Calculated properties

compound & space group & theory & bulk modulus [GPa] & experiment \\
\hline
trigonal LaY2Bi3 & #164 & r²SCAN+rVV10 & 58 & - \\
tetragonal Ba4Bi2N & #139 & r²SCAN+rVV10 & 35 & - \\
orthorhombic CaBi2TaO8 & #65 & DFT (r2SCAN) & 148 & - \\
cubic niobium (Nb) & #227 & DFT (r2SCAN) & 176 & Nb (bcc, Im-3m): bulk modulus = 170.3 GPa (polycrystal, 298 K) \\